Se2S10 (space group Pnnm) by r2SCAN+rVV10 → density 2.50 g/cm3, formation energy with respect to competing phases 28 meV per atom, energy of cohesion 2.99 eV/atom